r2SCAN run on SrMg8Zn4 [I4/mmm, tetragonal] finished: mass density = 3.35 g/cm3, formation energy ΔEcp relative to the most competing phases = 5 meV atom⁻¹, E_coh per atom = 1.76 eV per atom, electronic DOS g(EF) = 0.34 per eV per atom
r²SCANh run on Ag24TaSb7S32 [Cm] finished: mass density = 4.99 g/cm3, formation energy ΔEcp relative to the most competing phases = 0 meV atom⁻¹
r2SCAN run on Zr4Ru7Ge6 [Im-3m, cubic] finished: mass density = 9.29 g/cm3, formation energy ΔEcp relative to the most competing phases = -10 meV atom⁻¹, E_coh per atom = 5.98 eV per atom
r2SCAN run on L12 FePt3 [Pm-3m] finished: mass density = 18.17 g/cm3, formation energy ΔEcp relative to the most competing phases = -32 meV atom⁻¹, E_coh per atom = 5.73 eV per atom, electronic DOS g(EF) = 0.73 per eV per atom [experiment: density 18.41 g/cm³ (isoferroplatinum, calculated from X-ray cell)]
r2SCAN run on Ti2Pd5Ag4Pb [P4/mmm, tetragonal] finished: mass density = 10.55 g/cm3, formation energy ΔEcp relative to the most competing phases = 139 meV atom⁻¹, E_coh per atom = 3.93 eV per atom, electronic DOS g(EF) = 0.49 per eV per atom
r2SCAN run on CaLaN4 [C2, monoclinic] finished: mass density = 4.67 g/cm3, formation energy ΔEcp relative to the most competing phases = 28 meV atom⁻¹, E_coh per atom = 5.01 eV per atom, electronic DOS g(EF) = 0.47 per eV per atom
r²SCAN+rVV10 run on V4Ga2N [I41/amd, tetragonal] finished: mass density = 6.74 g/cm3, formation energy ΔEcp relative to the most competing phases = 71 meV atom⁻¹, E_coh per atom = 4.97 eV per atom, electronic DOS g(EF) = 0.47 per eV per atom
r²SCAN+rVV10 run on cobalt triantimonide skutterudite, without spin polarization finished: mass density = 7.68 g/cm3, E_coh per atom = 3.50 eV per atom [experiment: CoSb3 (skutterudite, Im-3): density 7.64 g/cm³]